Crystal & Symmetry & Case & Method & Remark & Result \\
\hline
NZr & Fm-3m & tensile axis [111], superimposed isotropic tension held at 2 GPa, remaining stresses relaxed, with the hydrostatically expanded crystal as the stress and strain reference & DFT-r2SCAN & past the first instability in r2SCAN & transverse strain perpendicular to the loading direction and to [1-10] at 50% tensile strain -4.5 % \\
TiN & Fm-3m & ordered alloy with V on 1 of 8 Ti sites, neutral Ti7VN8 cell of symmetry Fm-3m, in tension along [100], other stresses relaxed & DFT-r2SCAN & - & transverse strain perpendicular to the loading direction and to [010] at 1% tensile strain -0.2 %; transverse strain perpendicular to the loading direction and to [010] at 2.5% tensile strain -0.4 %; transverse strain perpendicular to the loading direction and to [010] at 5% tensile strain -0.8 %; transverse strain perpendicular to the loading direction and to [010] at 7.5% tensile strain -1.1 %; transverse strain perpendicular to the loading direction and to [010] at 10% tensile strain -1.4 %; transverse strain perpendicular to the loading direction and to [010] at 12.5% tensile strain -1.8 % \\